At the PBEsol level, a (100) surface slab of Zr3Ga3Al (about 10 Å thick, orientation given in the ordered crystal's axes, with cadmium in place of the outermost aluminum) shows a mean distance to the nearest neighbour of 2.648 Å, a height between the outermost atoms of 9.982 Å and a distance from a replaced site to the nearest atom of the rest of the film of 2.759 Å.
According to HSE06, the (11-20) UBi2O6 surface (space group P-3m1, trigonal) (t_film = 5.8 Å) has a mean distance to the nearest neighbour of 2.075 Å, a distance between the film's outermost nuclei of 5.462 Å and a shortest distance between two atoms of 1.861 Å.
According to r2SCAN+D3(BJ), a nanosheet of TiS2 (space group R3m, rhombohedral) (thickness of 3 layers) has a mean distance to the nearest neighbour of 2.436 Å, a height between the outermost atoms of 15.03 Å and a mean spacing of the layers of 6.016 Å.
At the PBEsol level, the (010) Ni3Cu surface (space group C2/m, monoclinic) (t_film = 4.9 Å) shows a mean distance to the nearest neighbour of 2.381 Å, a distance between the film's outermost nuclei of 3.698 Å and a shortest distance between two atoms of 2.362 Å.
At the r2SCAN level, the (110) RuRh4Al5 surface (space group P4/mmm, tetragonal) (t_film = 8.4 Å) shows a mean distance to the nearest neighbour of 2.531 Å, a distance between the film's outermost nuclei of 6.391 Å and a shortest distance between two atoms of 2.485 Å.
According to PBEsol, the (10-10) TaFeB surface (space group P-62m, hexagonal) (t_film = 10.2 Å) has a mean distance to the nearest neighbour of 2.215 Å, a distance between the film's outermost nuclei of 9.148 Å and a shortest distance between two atoms of 2.104 Å.
At the r2SCAN level, the (100) Zr5TiC6 surface (space group C2/m, monoclinic) (t_film = 6.9 Å) shows a mean distance to the nearest neighbour of 2.235 Å, a distance between the film's outermost nuclei of 4.574 Å and a shortest distance between two atoms of 2.209 Å.
According to r2SCAN, the (100) Mg2Ru2Sn surface (space group P4/mbm, tetragonal) (t_film = 13.2 Å) has a mean distance to the nearest neighbour of 2.582 Å, a distance between the film's outermost nuclei of 11.76 Å and a shortest distance between two atoms of 2.339 Å.
At the r2SCAN level, the (001) Rh5In6 surface (space group Immm, orthorhombic) (t_film = 13.6 Å) shows a mean distance to the nearest neighbour of 2.706 Å, a distance between the film's outermost nuclei of 11.72 Å and a shortest distance between two atoms of 2.639 Å.
According to r2SCAN, the (110) body-centered tetragonal Ga surface (t_film = 6.0 Å) has a mean distance to the nearest neighbour of 2.850 Å, a distance between the film's outermost nuclei of 4.086 Å and a shortest distance between two atoms of 2.850 Å.
At the r2SCAN level, the (100) surface of SnSi4C (space group Imm2) (5.4 Å film) shows a mean distance to the nearest neighbour of 2.129 Å, a distance between the film's outermost nuclei of 4.697 Å and a shortest distance between two atoms of 1.391 Å.
At the r2SCAN level, the (10-10) MgYAl4 surface (space group P-3m1, trigonal) (t_film = 9.5 Å) shows a mean distance to the nearest neighbour of 2.821 Å, a distance between the film's outermost nuclei of 8.113 Å and a shortest distance between two atoms of 2.610 Å.
At the PBEsol level, a (101) surface slab of CoAu5 (~11 Å thick ({331} of the parent cubic lattice), outermost Au replaced by Zn) shows a mean distance to the nearest neighbour of 2.579 Å, a height between the outermost atoms of 9.540 Å and a distance from a replaced site to the nearest atom of the rest of the film of 2.499 Å.
According to r2SCAN, the (110) Ru4RhAl5 surface (space group P4/mmm, tetragonal) (t_film = 8.4 Å) has a mean distance to the nearest neighbour of 2.556 Å, a distance between the film's outermost nuclei of 6.327 Å and a shortest distance between two atoms of 2.520 Å.
According to r2SCAN, the (110) TiNi2Cu surface (space group P4/mmm, tetragonal) (t_film = 6.4 Å) has a mean distance to the nearest neighbour of 2.442 Å, a distance between the film's outermost nuclei of 4.372 Å and a shortest distance between two atoms of 2.379 Å.
At the rVV10 level, a nanosheet of ScInSnF6 (space group P3, trigonal) (1 layer thick) shows a mean distance to the nearest neighbour of 2.095 Å, a height between the outermost atoms of 3.645 Å and a lattice constant a of 6.050 Å.